Computed values

Within r²SCAN+rVV10, a Zr(Nb) center (site 6 of 6) in Nb14PtSn [Cmmm] (7.14% Zr substitution) is found to have a mean density of states in a window of roughly ±0.4 eV centred on EF of 1.001 states/eV per atom.